1. amorphous HfO2 with 6.7 F per nm², reaction Ru(tmm)(CO)3 → Ru(tmm)(CO)2* + CO (Ru(tmm)(CO)3 = tricarbonyl(trimethylenemethane)ruthenium) at a full inhibitor layer of butanethiol (bound by BuSH + F* → C4H9S* + HF; 4.2 per nm²), less one molecule per cell,, 1.19 nm² cell: r2SCAN+rVV10 (remark: one patch of a glass that a learned potential made; the slab has a lower form) dTS(Ru–F), reacting atoms 2.67 Å, dTS(Ru–C), reacting atoms 2.84 Å
2. (101) face of α-cristobalite (SiO2) bearing 4.9 single silanol groups per square nanometer, tricarbonyl(trimethylenemethane)ruthenium adsorbed, 1.63 nm² cell: transition-state theory on optB88-vdW//r2SCAN+rVV10 (remark: not checked against measurements) Ea(molecular desorption, 250 °C) in the Arrhenius rate law 0.59 eV, log10(k_des/s⁻¹) for molecular desorption at 150 °C 9.7, log10(k_des/s⁻¹) for molecular desorption at 250 °C 11.0, log10(k_des/s⁻¹) for molecular desorption at 350 °C 11.9, log10(k_des/s⁻¹) for molecular desorption at 450 °C 12.5
3. Ru (0001), bare, reaction Ru(EtCp)2 → C14H17Ru* + H* (by C-H scission; Ru(EtCp)2 = bis(ethylcyclopentadienyl)ruthenium) at a full inhibitor layer of benzenethiol (bound by PhSH → C6H5S* + ½ H2; 1.9 per nm²), less one molecule per cell,, 1.57 nm² cell: r2SCAN+rVV10 (remark: an unconfirmed saddle; the inhibitors move aside, over an unknown barrier) Bader charge on the reacting Ru atom in the transition state 0.09 e, Bader charge on the reacting C atom in the transition state -0.26 e, Bader charge on the reacting H atom in the transition state -0.01 e
4. bare W(110), reaction [C4H11O3P]* + Mo(cht)(CO)3 → [C4H11O3P]Mo(cht)(CO)2* + CO (Mo(cht)(CO)3 = tricarbonyl(cycloheptatriene)molybdenum) at a full inhibitor layer of butylphosphonic acid (bound by BuPO3H2 → PC4H10O3* + ½ H2; 5.4 per nm²), 1.48 nm² cell, gas at 10 Pa: transition-state theory on r2SCAN+rVV10 (remark: not checked against measurements; from a constrained structure, not a true saddle; with estimated vibrations) Arrhenius activation energy for reaction from the adsorbed state (250 °C) 5.99 eV, log10(k/s⁻¹) from the adsorbed state at 250 °C -48.3, base-10 logarithm of the reactive sticking coefficient, 250 °C -60.9
5. Cu (111), bare, (cyclopentadienyl)trimethoxohafnium adsorbed on a full inhibitor layer of butanethiol (bound by BuSH → C4H9S* + ½ H2; 6.1 per nm²), 1.48 nm² cell: transition-state theory on optB88-vdW//r2SCAN+rVV10 (remark: not checked against measurements; with estimated vibrations) log10(k_des/s⁻¹) for molecular desorption at 150 °C 12.3
6. β-Si3N4(0001) with 6.0 OH and 6.0 NH per nm², carrying the product of O-H* + RuCpEt(CO)2 → O-Ru(C5H5)(CO)2* + C2H6, reaction Ru(C5H5)(CO)2* + H2 → RuH(C5H5)(CO)2* + H* (with that H on an atom that held the fragment), 1.50 nm² cell, gas at 10 Pa: transition-state theory on rev-vdW-DF2//r2SCAN+rVV10 (remark: not checked against measurements; the slab has a lower form) Arrhenius activation energy for reaction from the adsorbed state (250 °C) 1.42 eV, log10(k/s⁻¹) from the adsorbed state at 250 °C -2.2, base-10 logarithm of the reactive sticking coefficient, 250 °C -15.2
7. Mo (110), bare, reaction CoCp2 → Co(C5H5)* + C5H5* (CoCp2 = bis(cyclopentadienyl)cobalt), 1.12 nm² cell: r2SCAN+rVV10 (remark: not checked against measurements) energy of the adsorbed products relative to the separated reactants -5.03 eV
8. clean TiN (100) facet, reaction [C2H5O]* + Mo(CO)6 → [C2H5O]Mo(CO)5* + CO at a full inhibitor layer of ethanol (bound by EtOH → C2H5O* + ½ H2; 6.7 per nm²), 1.78 nm² cell: r2SCAN+rVV10 (remark: not checked against measurements; from a constrained structure, not a true saddle) transition-state level, with the zero of energy at the separated reactants 3.77 eV
9. amorphous Al2O3 surface bearing 7.2 OH groups per nm², reaction O-H* + MoO2(acac)2 → O-MoO2(acac)* + Hacac (MoO2(acac)2 = bis(acetylacetonato)dioxomolybdenum) at a full inhibitor layer of acetic acid (bound by AcOH + OH* → C2H3O2* + H2O; 5.4 per nm²), less one molecule per cell,, 1.11 nm² cell, gas at 10 Pa: transition-state theory on HSE06-D3(BJ)//r2SCAN+rVV10 (remark: not checked against measurements; one patch of a glass that a learned potential made; the inhibitors move aside, over an unknown barrier; the reference layer relaxed to a lower form; the slab has a lower form; with estimated vibrations) Arrhenius activation energy for reaction from the adsorbed state (250 °C) 2.55 eV, log10(k/s⁻¹) from the adsorbed state at 250 °C -14.4, log10 of the reverse rate constant in s⁻¹ at 250 °C 8.3, base-10 logarithm of the reactive sticking coefficient, 250 °C -22.4